r2SCAN+rVV10 run on perovskite SrTiO3 with 3 Ba for Sr in 4 formula units, lowest arrangement found, (001) film at -3% biaxial strain, space group P4mm, pseudocubic axes a ≤ b (remark: not checked against measurements; for one orientation of the dopants; omits the quantum motion that keeps real SrTiO3 non-polar; includes local shifts around the defects) finished: site-averaged Ti polar displacement δa = 0.000 angstrom, average polar displacement of Ti along b = 0.000 angstrom, average Ti polar off-centering along c = 0.224 angstrom
r2SCAN+rVV10 run on perovskite BaTiO3, (001) film at -2% biaxial strain, space group P4mm, pseudocubic axes a ≤ b (remark: not checked against measurements) finished: site-averaged Ti polar displacement δa = 0.000 angstrom, average polar displacement of Ti along b = 0.000 angstrom, average Ti polar off-centering along c = 0.195 angstrom
PBEsol run on Al-doped rutile TiO2 with 1 Al replacing Ti and 1 interstitial H per 8 formula units, minimum-energy arrangement among those tried, (001) film, biaxial in-plane strain = +2%, P1, ideal rutile coordinate system with a ≤ b (remark: not checked against measurements; undoped rutile TiO2 comes out much too soft; includes local shifts around the defects) finished: site-averaged Ti polar displacement δa = 0.075 angstrom, average polar displacement of Ti along b = 0.009 angstrom, average Ti polar off-centering along c = 0.051 angstrom
r2SCAN+rVV10 run on perovskite-phase SrTiO3, film orientation: (001), in-plane lattice: clamped to SrVO3, space group: I4cm, axes: pseudocubic with a ≤ b (remark: not checked against measurements; omits the quantum motion that keeps real SrTiO3 non-polar) finished: site-averaged Ti polar displacement δa = 0.000 angstrom, average polar displacement of Ti along b = 0.000 angstrom, average Ti polar off-centering along c = 0.110 angstrom
PBEsol run on Y-doped rutile TiO2 with 1 Y replacing Ti and 1 interstitial Li per 8 formula units, lowest-energy arrangement identified, zero stress, space group P1, ideal rutile cell setting with a ≤ b (remark: not checked against measurements; undoped rutile TiO2 comes out much too soft; includes local shifts around the defects) finished: site-averaged Ti polar displacement δa = 0.045 angstrom, average polar displacement of Ti along b = 0.065 angstrom, average Ti polar off-centering along c = 0.020 angstrom
LDA run on rutile-type TiO2 with 1 S substituted for O per 8 formula units, stress-free, space group Cm, the ideal rutile cell's axes a ≤ b (remark: not checked against measurements; undoped rutile TiO2 comes out much too soft; includes local shifts around the defects) finished: site-averaged Ti polar displacement δa = 0.094 angstrom, average polar displacement of Ti along b = 0.072 angstrom, average Ti polar off-centering along c = 0.000 angstrom
LDA run on rutile TiO2 with 2 Er for Ti and 1 O vacancy in 8 formula units, lowest arrangement found, stress-free, space group Imm2, the ideal rutile cell's axes a ≤ b (remark: not checked against measurements; undoped rutile TiO2 comes out much too soft; includes local shifts around the defects) finished: site-averaged Ti polar displacement δa = 0.072 angstrom, average polar displacement of Ti along b = 0.072 angstrom, average Ti polar off-centering along c = 0.000 angstrom, ionic polarization P_ion (nominal charges) = 9.3 μC/cm²
r2SCAN+rVV10 run on rutile TiO2 with 2 Ti replaced by Ga and 2 by Ta in a supercell of 8 formula units, lowest-energy config. found, stress = 0, SG Cm, ideal rutile axes, a ≤ b (remark: not checked against measurements; functionals disagree on whether it's polar; undoped rutile TiO2 comes out much too soft; includes local shifts around the defects) finished: site-averaged Ti polar displacement δa = 0.004 angstrom, average polar displacement of Ti along b = 0.004 angstrom, average Ti polar off-centering along c = 0.037 angstrom